Relaxed structures from a DFT study of these cases:
- an O vacancy with added H near the interface of amorphous ZrO2 on amorphous SiO2
- an O vacancy near the interface of amorphous ZrO2 on amorphous SiO2

They can include metastable forms and reference structures, such as a clean host or a free molecule. Learned potentials proposed many of the starting structures, and made any amorphous part.

A periodic cell (O149Si35Zr40, charge -2), relaxed in r2SCAN:
224
Lattice="11 0 0 0 11 0 0 0 24.5741" pbc="T T T"
O 7.045 3.666 0.085
Zr 8.067 7.362 0.149
Si 8.031 2.353 0.183
Zr 3.271 10.749 0.258
O 0.745 8.644 0.487
O 1.233 3.258 0.555
O 7.074 1.211 0.882
Zr 4.332 7.581 0.957
O 9.347 2.785 1.057
Zr 10.632 4.657 1.163
O 1.551 0.276 1.279
O 8.747 5.736 1.315
O 6.258 8.01 1.286
Zr 10.772 10.277 1.299
O 9.037 8.682 1.483
Zr 7.3 10.089 1.553
O 3.944 0.864 1.885
O 3.39 9.253 1.926
O 9.091 0.159 2.046
Zr 2.229 2.144 2.137
O 0.601 5.943 2.342
O 4.152 3.319 2.475
O 3.414 6.699 2.522
Zr 5.664 1.944 2.714
O 7.412 2.947 2.924
O 5.843 10.821 2.945
O 0.272 1.654 3.038
Zr 7.82 4.948 3.015
O 0.235 9.156 3.028
Zr 9.32 1.934 3.183
O 9.81 4.171 3.22
Zr 1.668 7.669 3.333
O 7.614 9.257 3.419
O 1.73 3.663 3.456
O 5.876 5.425 3.457
Zr 9.398 8.345 3.646
Zr 3.705 10.467 3.571
Zr 3.861 4.986 3.69
O 2.601 1.082 4.001
O 8.248 6.656 4.055
Zr 0.324 5.084 4.431
O 8.281 0.643 4.476
O 10.948 7.163 4.59
O 2.751 8.825 4.562
O 5.457 1.741 4.682
O 2.199 6.039 4.689
Zr 6.705 10.237 4.949
Zr 1.172 2.098 5.102
O 10.017 2.45 5.267
O 7.548 4.415 5.294
O 4.704 10.268 5.27
O 3.867 3.897 5.395
O 6.18 8.287 5.428
Zr 6.598 6.322 5.465
O 9.294 9.046 5.569
O 0.324 0.241 5.665
O 4.564 6.306 5.667
O 1.245 3.969 5.913
O 10.09 5.346 6.111
Zr 9.289 0.41 6.239
Zr 4.208 8.412 6.274
Zr 4.513 2.235 6.428
Zr 8.892 3.707 6.57
O 2.465 1.681 6.713
Zr 2.786 5.24 6.736
Zr 9.878 7.306 6.704
O 7.379 10.668 6.834
O 7.859 6.677 7.033
O 3.001 9.849 7.248
Zr 1.071 10.171 7.18
O 8.431 1.875 7.298
O 0.684 8.186 7.274
O 4.947 0.621 7.615
O 3.199 7.075 7.625
O 6.016 2.908 7.701
O 10.066 10.46 7.905
O 3.47 3.735 8.041
O 5.165 8.763 8.002
O 1.249 5.526 8.102
O 0.07 2.918 8.241
Zr 6.837 0.969 8.4
O 8.845 4.339 8.483
O 5.633 5.757 8.592
Zr 1.884 2.304 8.686
O 9.844 6.882 8.748
O 1.384 0.278 8.859
Zr 3.925 10.515 9.049
Zr 7.814 6.076 9.11
Zr 1.655 7.388 9.095
Zr 10.754 4.671 9.346
Zr 5.198 3.916 9.39
Zr 4.84 7.468 9.486
O 3.538 1.508 9.702
O 3.124 8.754 9.685
O 6.006 10.492 9.728
O 8.456 1.03 9.818
Zr 10.321 10.624 9.916
O 6.919 7.669 9.965
O 0.425 8.868 9.971
O 3.292 6.242 10.218
O 6.035 2.165 10.262
O 6.993 4.51 10.326
O 1.448 3.558 10.483
O 0.758 6.105 10.583
Zr 8.032 2.813 10.802
O 9.012 9.274 10.782
O 9.886 3.59 11.009
Zr 10.129 7.452 11.008
Zr 7.026 9.437 11.122
O 0.021 0.891 11.219
O 4.054 3.846 11.17
O 5.04 8.422 11.45
O 3.885 10.734 11.533
Zr 4.248 1.802 11.639
Zr 2.479 5.152 11.656
Zr 0.303 2.618 12.067
Si 4.15 9.398 12.394
O 7.27 10.932 12.388
O 2.422 2.009 12.597
O 7.972 2.417 12.717
O 0.296 7.466 12.673
O 7.204 8.23 13.078
O 2.857 8.745 13.125
O 5.489 1.708 13.176
Si 8.437 7.06 13.207
Si 7.03 1.229 13.303
O 0.933 4.373 13.258
O 3.392 5.945 13.28
O 5.154 9.735 13.663
O 0.322 1.861 13.966
Si 1.87 1.476 14.054
O 7.694 5.846 14.097
Si 10.973 7.532 14.239
O 2.094 10.918 14.224
Si 6.173 8.645 14.291
O 9.381 7.766 14.411
Si 2.237 9.359 14.497
O 9.625 4.208 14.646
Si 4.29 6.064 14.598
O 5.367 7.294 14.62
Si 0.216 4.608 14.725
O 7.447 0.911 14.832
O 4.993 4.608 14.816
O 0.825 8.736 14.908
O 0.399 6.182 15.033
O 2.774 2.223 15.148
Si 8.304 4.919 15.27
O 7.059 9.347 15.464
O 3.243 9.19 15.758
O 7.192 3.885 15.895
Si 7.681 10.79 15.941
O 3.517 6.327 16.026
O 0.715 3.873 16.093
Si 5.588 3.9 16.147
O 9.238 10.838 16.431
O 4.99 2.416 16.451
Si 3.441 1.977 16.589
O 8.787 5.808 16.552
O 0.348 1.373 17.047
O 3.212 0.466 17.073
Si 3.372 9.881 17.201
O 6.873 0.198 17.281
Si 0.94 2.886 17.343
O 5.035 4.738 17.447
Si 4.298 6.192 17.44
Si 10.04 0.589 17.626
O 2.541 2.847 17.625
O 5.561 7.188 17.653
O 4.822 9.667 17.82
Si 8.928 5.753 18.145
O 2.384 9.139 18.245
O 9.177 1.721 18.431
Si 6.172 10.281 18.382
O 10.289 6.471 18.64
O 3.249 6.579 18.614
O 0.225 3.354 18.729
O 8.782 4.246 18.688
O 7.054 8.991 18.807
O 10.397 10.503 18.779
O 7.77 6.519 18.913
Si 6.514 7.47 18.924
Si 9.701 3.05 19.205
Si 2.627 7.926 19.299
O 5.926 0.177 19.692
O 1.228 7.552 19.933
Si 10.685 7.173 20.04
O 5.805 7.146 20.337
Si 9.881 10.15 20.278
O 9.87 8.538 20.388
O 3.583 8.442 20.52
O 8.402 10.723 20.599
O 9.592 2.914 20.827
Si 6.988 0.453 20.87
O 7.165 2.045 20.983
O 10.469 6.122 21.263
O 10.884 10.865 21.338
Si 4.658 7.576 21.381
Si 8.299 2.849 21.808
O 3.881 6.28 21.958
O 7.728 4.311 22.189
O 6.322 10.923 22.231
O 5.39 8.47 22.533
O 1.032 7.502 22.741
Si 0.391 0.299 22.808
O 0.95 1.841 22.799
Si 10.675 6.555 22.821
O 5.165 4.216 22.916
O 2.568 4.08 22.962
Si 3.831 5.124 23.115
O 1.686 10.251 23.129
O 8.541 2.063 23.218
O 9.424 7.425 23.309
Si 6.126 9.722 23.266
Si 6.659 4.619 23.384
Si 1.958 2.764 23.709
Si 1.583 8.646 23.708
O 6.74 6.152 23.806
O 10.842 5.335 23.87
O 7.513 9.352 24.015
O 10.376 10.983 23.994
O 3.162 8.589 24.065
O 3.104 1.746 24.232
O 3.867 5.886 24.531
O 5.241 10.244 24.527

A periodic cell (O149Si35Zr40, charge -1, net moment 1 μB), relaxed in r2SCAN:
224
Lattice="11 0 0 0 11 0 0 0 24.5741" pbc="T T T"
O 7.042 3.656 0.108
Zr 8.062 7.358 0.136
Si 8.034 2.346 0.193
Zr 3.262 10.729 0.269
O 0.75 8.618 0.487
O 1.215 3.264 0.565
O 7.079 1.203 0.902
Zr 4.338 7.567 0.95
O 9.346 2.784 1.074
Zr 10.628 4.661 1.165
O 1.543 0.251 1.316
O 8.741 5.734 1.323
O 6.259 8.01 1.296
Zr 10.769 10.243 1.289
O 9.037 8.667 1.487
Zr 7.305 10.073 1.557
O 3.946 0.84 1.897
O 3.379 9.231 1.939
O 9.104 0.147 2.054
Zr 2.236 2.134 2.122
O 0.584 5.951 2.366
O 4.17 3.299 2.456
O 3.416 6.68 2.52
Zr 5.677 1.92 2.695
O 7.415 2.938 2.943
O 5.848 10.796 2.945
Zr 7.815 4.937 3.006
O 0.231 9.121 3.035
O 0.284 1.68 3.063
Zr 9.324 1.926 3.181
O 9.807 4.17 3.234
Zr 1.681 7.655 3.331
O 1.77 3.679 3.445
O 7.627 9.238 3.433
O 5.872 5.418 3.476
Zr 9.399 8.312 3.641
Zr 3.7 10.457 3.573
Zr 3.841 4.954 3.661
O 2.611 1.084 4.011
O 8.251 6.628 4.08
Zr 0.324 5.071 4.436
O 8.287 0.626 4.479
O 10.94 7.141 4.637
O 2.745 8.812 4.58
O 5.469 1.712 4.673
O 2.201 6.029 4.689
Zr 6.705 10.224 4.946
Zr 1.174 2.089 5.099
O 10.009 2.446 5.282
O 7.527 4.397 5.32
O 4.704 10.252 5.271
O 3.898 3.899 5.395
Zr 6.576 6.3 5.458
O 6.188 8.272 5.454
O 9.304 8.998 5.586
O 0.327 0.235 5.678
O 4.551 6.314 5.686
O 1.268 3.962 5.906
Zr 9.287 0.407 6.236
O 10.099 5.313 6.151
Zr 4.205 8.411 6.274
Zr 4.523 2.213 6.398
Zr 8.872 3.696 6.578
O 2.478 1.673 6.716
Zr 2.812 5.237 6.716
Zr 9.889 7.285 6.69
O 7.385 10.656 6.833
O 7.875 6.646 7.044
Zr 1.061 10.157 7.188
O 8.433 1.862 7.305
O 0.647 8.167 7.319
O 2.988 9.837 7.255
O 4.947 0.607 7.61
O 3.199 7.072 7.638
O 6.013 2.897 7.686
O 10.062 10.457 7.914
O 3.467 3.738 8.044
O 5.15 8.774 8.021
O 1.256 5.532 8.091
O 0.1 2.923 8.2
Zr 6.831 0.956 8.39
O 8.826 4.28 8.542
O 5.629 5.749 8.555
Zr 1.92 2.273 8.689
O 9.808 6.749 8.835
O 1.382 0.269 8.865
Zr 3.938 10.499 9.05
Zr 7.743 6.056 9.085
Zr 1.663 7.373 9.108
Zr 10.8 4.619 9.264
Zr 5.184 3.895 9.376
Zr 4.819 7.459 9.482
O 3.568 1.514 9.693
O 3.108 8.746 9.694
O 6.01 10.497 9.734
O 8.473 1.029 9.801
O 6.899 7.657 9.946
Zr 10.289 10.641 9.915
O 0.396 8.846 9.976
O 6.061 2.181 10.242
O 3.277 6.232 10.215
O 6.974 4.545 10.333
O 1.433 3.547 10.45
O 0.734 6.086 10.589
Zr 8.059 2.838 10.739
O 9.007 9.263 10.785
O 9.875 3.737 11.003
Zr 10.153 7.475 11.029
Zr 7.013 9.424 11.129
O 10.979 0.961 11.172
O 4.05 3.838 11.159
O 5.028 8.421 11.437
O 3.874 10.736 11.52
Zr 4.248 1.8 11.65
Zr 2.483 5.137 11.668
Zr 0.263 2.663 12.064
Si 4.141 9.399 12.386
O 7.298 10.924 12.366
O 2.406 2.03 12.573
O 8.041 2.4 12.647
O 0.296 7.517 12.676
O 5.543 1.731 13.133
O 7.201 8.228 13.073
O 2.857 8.748 13.129
O 0.943 4.391 13.246
Si 8.43 7.064 13.228
Si 7.082 1.237 13.265
O 3.395 5.951 13.265
O 5.162 9.751 13.633
O 0.305 1.879 13.938
Si 1.854 1.49 14.033
O 7.689 5.855 14.109
O 2.071 10.928 14.182
Si 10.972 7.557 14.251
Si 6.169 8.661 14.287
O 9.379 7.786 14.412
Si 2.237 9.379 14.497
O 9.624 4.217 14.597
Si 4.288 6.075 14.592
O 5.356 7.314 14.608
Si 0.212 4.621 14.714
O 7.487 0.927 14.796
O 4.997 4.622 14.801
O 0.828 8.752 14.921
O 0.399 6.195 15.013
O 2.761 2.227 15.128
Si 8.308 4.906 15.264
O 7.058 9.372 15.446
O 3.25 9.227 15.75
O 7.19 3.876 15.876
Si 7.685 10.815 15.927
O 3.509 6.336 16.014
O 0.695 3.882 16.079
Si 5.585 3.91 16.135
O 4.972 2.432 16.433
O 9.234 10.848 16.436
O 8.823 5.768 16.546
Si 3.423 1.994 16.578
O 0.336 1.39 17.044
O 3.182 0.487 17.072
O 6.857 0.234 17.249
Si 3.365 9.904 17.204
Si 0.924 2.904 17.34
O 5.046 4.76 17.43
Si 4.291 6.206 17.431
Si 10.035 0.6 17.633
O 2.526 2.876 17.605
O 5.535 7.224 17.639
O 4.815 9.708 17.822
Si 8.925 5.748 18.144
O 2.385 9.139 18.239
O 9.17 1.729 18.44
Si 6.175 10.316 18.365
O 10.284 6.466 18.642
O 3.239 6.577 18.607
O 0.207 3.376 18.721
O 8.758 4.256 18.722
O 7.057 9.02 18.774
O 10.398 10.513 18.783
O 7.755 6.542 18.858
Si 6.508 7.501 18.897
Si 9.691 3.058 19.217
Si 2.623 7.926 19.295
O 5.944 0.205 19.681
O 1.223 7.558 19.93
Si 10.682 7.173 20.037
O 5.817 7.176 20.321
Si 9.883 10.149 20.279
O 9.864 8.537 20.385
O 3.579 8.433 20.521
O 8.408 10.726 20.611
O 9.599 2.913 20.84
Si 6.993 0.457 20.872
O 7.169 2.048 21.006
O 10.467 6.121 21.262
O 10.893 10.852 21.344
Si 4.665 7.572 21.372
Si 8.308 2.848 21.824
O 3.903 6.265 21.951
O 7.74 4.308 22.217
O 6.315 10.913 22.225
O 5.389 8.457 22.541
O 1.036 7.494 22.736
Si 0.395 0.291 22.811
O 0.955 1.832 22.809
Si 10.675 6.553 22.816
O 5.167 4.198 22.93
O 2.57 4.071 22.97
Si 3.836 5.114 23.111
O 1.691 10.245 23.145
O 8.549 2.058 23.235
O 9.425 7.425 23.308
Si 6.119 9.718 23.264
Si 6.657 4.606 23.4
Si 1.947 2.766 23.721
Si 1.587 8.633 23.706
O 6.728 6.139 23.828
O 10.839 5.339 23.878
O 7.506 9.35 24.022
O 10.38 10.972 23.999
O 3.165 8.58 24.072
O 3.077 1.753 24.297
O 3.866 5.88 24.528
O 5.231 10.243 24.526

A periodic cell (HO149Si35Zr40, net moment 1 μB), relaxed in r2SCAN:
225
Lattice="11 0 0 0 11 0 0 0 24.5741" pbc="T T T"
O 7.043 3.656 0.126
Zr 8.06 7.357 0.128
Si 8.04 2.349 0.204
Zr 3.266 10.718 0.271
O 0.764 8.607 0.493
O 1.215 3.268 0.569
O 7.084 1.203 0.91
Zr 4.345 7.553 0.946
O 9.348 2.786 1.092
Zr 10.63 4.658 1.166
O 1.547 0.238 1.334
O 8.742 5.737 1.329
O 6.261 8.014 1.299
Zr 10.773 10.231 1.284
O 9.041 8.66 1.483
Zr 7.304 10.064 1.551
O 3.949 0.828 1.902
O 3.378 9.216 1.943
O 9.11 0.138 2.056
Zr 2.239 2.127 2.114
O 0.577 5.952 2.381
O 4.174 3.29 2.456
O 3.417 6.664 2.519
Zr 5.681 1.908 2.681
O 5.85 10.781 2.942
O 7.413 2.933 2.955
Zr 7.815 4.93 2.998
O 0.229 9.1 3.035
O 0.284 1.682 3.071
Zr 9.321 1.916 3.179
O 9.802 4.167 3.245
Zr 1.683 7.643 3.32
O 1.775 3.675 3.45
O 7.626 9.217 3.428
O 5.872 5.411 3.487
Zr 9.395 8.289 3.617
Zr 3.696 10.448 3.567
Zr 3.836 4.94 3.656
O 2.616 1.08 4.017
O 8.252 6.607 4.099
Zr 0.321 5.06 4.44
O 8.278 0.61 4.477
O 2.737 8.799 4.586
O 5.471 1.689 4.663
O 2.195 6.018 4.695
O 10.925 7.128 4.655
Zr 6.702 10.201 4.935
Zr 1.166 2.076 5.087
O 9.996 2.43 5.288
O 7.51 4.378 5.343
O 4.7 10.232 5.268
O 3.896 3.885 5.401
Zr 6.566 6.277 5.457
O 6.182 8.251 5.459
O 9.3 8.984 5.574
O 0.315 0.221 5.67
O 4.539 6.298 5.691
O 1.264 3.945 5.916
Zr 9.275 0.398 6.226
O 10.1 5.29 6.169
Zr 4.195 8.39 6.255
Zr 4.514 2.18 6.367
Zr 8.862 3.677 6.578
Zr 9.872 7.276 6.649
O 2.469 1.647 6.713
Zr 2.809 5.213 6.71
O 7.379 10.632 6.829
O 7.88 6.633 7.053
O 2.967 9.806 7.244
Zr 1.042 10.128 7.166
O 8.42 1.843 7.309
O 0.612 8.136 7.345
O 4.93 0.58 7.6
O 3.184 7.052 7.642
O 6 2.865 7.67
O 10.057 10.436 7.909
O 3.452 3.714 8.05
O 5.12 8.762 8.023
O 1.256 5.502 8.129
O 0.092 2.884 8.212
Zr 6.812 0.925 8.372
O 5.609 5.722 8.537
O 8.818 4.241 8.564
Zr 1.925 2.237 8.672
O 1.383 0.226 8.855
O 9.785 6.691 8.888
Zr 3.905 10.471 9.024
Zr 7.713 6.027 9.083
Zr 1.655 7.346 9.107
Zr 5.178 3.857 9.347
Zr 10.805 4.573 9.258
Zr 4.795 7.43 9.464
O 3.563 1.486 9.692
O 3.082 8.718 9.706
O 5.974 10.484 9.736
O 8.474 0.989 9.79
O 6.858 7.641 9.927
Zr 10.267 10.636 9.901
O 0.377 8.809 10.008
O 6.069 2.155 10.223
O 3.254 6.198 10.215
O 6.957 4.526 10.329
O 1.422 3.523 10.449
Zr 8.065 2.822 10.696
O 0.703 6.099 10.662
O 8.981 9.229 10.748
Zr 10.08 7.439 10.919
O 9.869 3.756 11.012
O 4.065 3.8 11.149
Zr 6.981 9.404 11.104
O 10.976 0.946 11.162
O 4.998 8.387 11.444
O 3.835 10.709 11.541
Zr 4.258 1.764 11.642
Zr 2.507 5.061 11.652
Zr 0.243 2.643 12.062
Si 4.132 9.377 12.391
O 7.299 10.884 12.355
O 2.414 2.03 12.574
O 8.072 2.36 12.601
H 1.29 8.084 12.56
O 0.375 7.771 12.721
O 7.224 8.204 13.049
O 5.566 1.709 13.11
Si 7.106 1.211 13.238
O 0.952 4.381 13.227
O 3.377 5.953 13.244
Si 8.466 7.064 13.225
O 2.822 8.752 13.173
O 5.155 9.719 13.631
O 0.314 1.88 13.942
Si 1.869 1.51 14.041
O 7.737 5.881 14.129
O 2.085 10.944 14.216
Si 6.187 8.638 14.269
Si 10.993 7.626 14.354
O 9.414 7.854 14.386
O 9.631 4.2 14.561
Si 4.282 6.068 14.568
O 5.367 7.291 14.573
Si 2.295 9.421 14.59
Si 0.214 4.605 14.687
O 7.517 0.914 14.769
O 4.988 4.616 14.779
O 0.402 6.2 14.939
O 0.897 8.76 15.038
O 2.771 2.251 15.134
Si 8.332 4.892 15.264
O 7.077 9.358 15.419
O 3.336 9.266 15.8
O 7.19 3.889 15.862
Si 7.683 10.81 15.914
O 3.495 6.354 15.979
O 0.697 3.909 16.067
Si 5.583 3.933 16.129
O 4.968 2.462 16.454
O 8.895 5.728 16.537
O 9.222 10.85 16.456
Si 3.419 2.025 16.595
O 0.317 1.418 17.038
O 3.172 0.518 17.089
O 6.81 0.236 17.201
Si 0.908 2.93 17.337
Si 3.372 9.944 17.272
O 5.058 4.815 17.404
Si 4.279 6.249 17.403
Si 10.027 0.617 17.645
O 2.51 2.909 17.607
O 5.498 7.298 17.601
O 4.784 9.759 17.958
Si 8.918 5.746 18.143
O 2.354 9.154 18.245
Si 6.189 10.358 18.383
O 9.159 1.744 18.451
O 3.223 6.598 18.578
O 0.183 3.412 18.706
O 10.262 6.477 18.653
O 8.728 4.27 18.755
O 7.713 6.556 18.764
O 7.073 9.052 18.756
O 10.406 10.533 18.79
Si 6.491 7.541 18.857
Si 9.679 3.076 19.229
Si 2.608 7.933 19.296
O 6.003 0.273 19.679
O 1.214 7.551 19.93
Si 10.672 7.178 20.046
O 5.814 7.205 20.285
Si 9.9 10.16 20.288
O 9.863 8.548 20.388
O 3.564 8.43 20.524
O 8.437 10.752 20.636
Si 7.026 0.49 20.895
O 9.62 2.93 20.853
O 7.19 2.079 21.042
O 10.459 6.123 21.267
O 10.927 10.847 21.346
Si 4.67 7.577 21.357
Si 8.338 2.873 21.848
O 3.929 6.259 21.941
O 6.326 10.923 22.226
O 7.771 4.331 22.251
O 5.397 8.463 22.524
O 1.041 7.489 22.737
Si 0.412 0.287 22.815
O 0.968 1.829 22.816
Si 10.679 6.552 22.82
O 5.181 4.19 22.93
O 2.582 4.066 22.969
Si 3.85 5.109 23.102
O 1.707 10.241 23.16
O 8.576 2.071 23.254
O 9.43 7.427 23.312
Si 6.122 9.722 23.255
Si 6.663 4.607 23.415
Si 1.954 2.769 23.726
Si 1.599 8.622 23.709
O 6.714 6.14 23.849
O 10.84 5.34 23.885
O 7.506 9.349 24.021
O 10.393 10.964 23.999
O 3.177 8.57 24.074
O 3.072 1.756 24.328
O 3.87 5.873 24.522
O 5.233 10.246 24.52

A periodic cell (HO149Si35Zr40, net moment 1 μB), relaxed in r2SCAN:
225
Lattice="11 0 0 0 11 0 0 0 24.5741" pbc="T T T"
O 7.041 3.664 0.117
Zr 8.059 7.367 0.121
Si 8.032 2.355 0.196
Zr 3.256 10.73 0.267
O 0.753 8.617 0.488
O 1.206 3.276 0.566
O 7.078 1.213 0.916
Zr 4.342 7.57 0.939
O 9.343 2.795 1.081
Zr 10.627 4.672 1.163
O 1.544 0.249 1.333
O 8.74 5.75 1.326
O 6.26 8.017 1.297
Zr 10.767 10.242 1.279
O 9.037 8.673 1.484
Zr 7.303 10.074 1.553
O 3.947 0.842 1.896
O 3.367 9.226 1.947
O 9.108 0.152 2.057
Zr 2.238 2.14 2.106
O 4.176 3.304 2.447
O 0.583 5.966 2.377
O 3.419 6.679 2.515
Zr 5.683 1.922 2.678
O 5.845 10.796 2.944
O 7.412 2.954 2.952
Zr 7.812 4.951 2.996
O 0.232 9.117 3.034
O 0.284 1.707 3.065
Zr 9.321 1.937 3.169
O 9.802 4.186 3.24
Zr 1.687 7.661 3.315
O 1.78 3.69 3.446
O 7.623 9.236 3.434
O 5.871 5.433 3.488
Zr 3.839 4.954 3.644
Zr 9.398 8.31 3.625
Zr 3.697 10.466 3.562
O 2.616 1.096 4.011
O 8.25 6.628 4.097
Zr 0.323 5.08 4.435
O 8.275 0.635 4.471
O 10.933 7.143 4.649
O 2.74 8.815 4.594
O 5.475 1.71 4.665
O 2.204 6.035 4.691
Zr 6.702 10.229 4.937
Zr 1.173 2.104 5.078
O 9.994 2.457 5.287
O 7.508 4.404 5.339
O 4.7 10.258 5.268
O 3.907 3.909 5.397
Zr 6.575 6.304 5.461
O 6.186 8.281 5.475
O 0.314 0.249 5.644
O 9.307 9.002 5.577
O 4.549 6.328 5.699
O 1.271 3.967 5.911
Zr 9.275 0.432 6.216
O 10.101 5.309 6.163
Zr 4.2 8.421 6.251
Zr 4.528 2.211 6.373
Zr 8.857 3.708 6.577
O 2.478 1.676 6.712
Zr 2.819 5.239 6.699
Zr 9.882 7.29 6.663
O 7.382 10.667 6.83
O 7.889 6.656 7.062
Zr 1.049 10.15 7.125
O 2.975 9.848 7.236
O 8.427 1.873 7.314
O 0.646 8.162 7.315
O 4.946 0.615 7.619
O 6.015 2.906 7.666
O 3.214 7.075 7.656
O 10.06 10.445 7.878
O 5.127 8.815 8.033
O 3.473 3.745 8.05
O 1.27 5.525 8.1
O 0.094 2.906 8.215
Zr 6.826 0.968 8.38
O 8.82 4.278 8.565
O 5.657 5.778 8.56
Zr 1.932 2.288 8.666
O 1.346 0.256 8.835
O 9.833 6.726 8.862
Zr 3.898 10.493 9.024
Zr 7.772 6.077 9.106
Zr 1.634 7.37 9.088
Zr 10.81 4.611 9.254
Zr 5.202 3.905 9.362
Zr 4.785 7.448 9.429
O 3.545 1.491 9.692
O 3.052 8.74 9.678
O 8.508 1.016 9.789
O 5.961 10.531 9.796
O 6.967 7.763 9.937
Zr 10.358 10.717 9.851
O 0.291 8.839 9.972
O 6.088 2.193 10.193
O 3.276 6.217 10.201
O 6.979 4.572 10.345
O 1.444 3.551 10.448
O 0.743 6.082 10.614
Zr 8.082 2.857 10.698
O 9.887 3.768 11.006
O 4.074 3.815 11.149
Zr 10.195 7.417 11.072
O 9.068 9.397 11.122
O 0.03 0.98 11.151
Zr 6.82 9.397 11.18
O 4.951 8.363 11.4
O 3.814 10.697 11.509
Zr 4.24 1.775 11.629
Zr 2.515 5.12 11.667
H 8.998 9.936 11.945
Zr 0.269 2.688 12.073
Si 4.078 9.362 12.367
O 7.512 10.849 12.403
O 2.425 2.034 12.581
O 8.086 2.378 12.598
O 0.319 7.529 12.713
O 5.61 1.609 13.025
O 7.2 8.159 13.057
Si 7.164 1.191 13.228
Si 8.446 7.017 13.244
O 2.853 8.708 13.175
O 0.955 4.391 13.251
O 3.416 5.931 13.264
O 5.232 9.721 13.496
O 0.309 1.87 13.924
Si 1.858 1.477 14.032
O 7.696 5.827 14.129
O 2.055 10.908 14.149
Si 10.974 7.553 14.288
Si 6.182 8.637 14.267
O 9.377 7.784 14.417
Si 2.23 9.373 14.53
O 9.634 4.198 14.591
Si 4.293 6.061 14.604
O 5.338 7.324 14.609
Si 0.219 4.609 14.725
O 7.509 0.945 14.784
O 5.016 4.617 14.81
O 0.396 6.183 15.029
O 0.827 8.744 14.969
O 2.765 2.193 15.136
Si 8.32 4.875 15.282
O 7.056 9.389 15.402
O 3.277 9.253 15.752
O 7.199 3.851 15.891
Si 7.685 10.826 15.916
O 3.512 6.325 16.021
O 0.704 3.864 16.078
Si 5.593 3.9 16.151
O 4.971 2.425 16.436
O 9.228 10.846 16.438
Si 3.424 1.985 16.594
O 8.847 5.738 16.553
O 0.334 1.382 17.046
O 3.183 0.484 17.101
O 6.833 0.234 17.222
Si 3.37 9.902 17.227
Si 0.923 2.894 17.348
O 5.053 4.754 17.44
Si 4.297 6.2 17.441
Si 10.032 0.594 17.639
O 2.526 2.876 17.609
O 5.538 7.224 17.634
O 4.814 9.7 17.853
Si 8.931 5.736 18.155
O 2.38 9.119 18.233
O 9.167 1.724 18.444
Si 6.183 10.319 18.361
O 10.289 6.457 18.646
O 3.248 6.567 18.617
O 0.203 3.371 18.723
O 8.754 4.251 18.745
O 7.078 9.025 18.748
O 7.756 6.541 18.846
O 10.394 10.505 18.785
Si 6.517 7.51 18.888
Si 9.69 3.051 19.227
Si 2.625 7.916 19.301
O 5.962 0.212 19.673
O 1.226 7.548 19.937
Si 10.685 7.167 20.04
O 5.832 7.204 20.319
Si 9.884 10.142 20.284
O 9.868 8.531 20.39
O 3.578 8.434 20.524
O 8.412 10.72 20.625
Si 6.999 0.459 20.875
O 9.607 2.902 20.85
O 7.173 2.049 21.014
O 10.467 6.115 21.266
O 10.9 10.849 21.343
Si 4.671 7.578 21.37
Si 8.313 2.847 21.83
O 3.917 6.264 21.944
O 7.748 4.309 22.226
O 6.305 10.916 22.222
O 5.386 8.456 22.553
O 1.04 7.496 22.735
Si 0.397 0.296 22.806
O 0.957 1.837 22.808
Si 10.678 6.558 22.814
O 5.17 4.195 22.934
O 2.571 4.077 22.971
Si 3.841 5.117 23.105
O 8.549 2.058 23.245
O 1.694 10.251 23.152
O 9.43 7.435 23.306
Si 6.113 9.725 23.263
Si 6.659 4.607 23.402
Si 1.941 2.776 23.72
Si 1.588 8.635 23.704
O 6.728 6.141 23.83
O 10.838 5.35 23.886
O 7.503 9.361 24.023
O 10.384 10.979 23.999
O 3.165 8.587 24.075
O 3.062 1.765 24.322
O 3.869 5.885 24.523
O 5.228 10.249 24.531
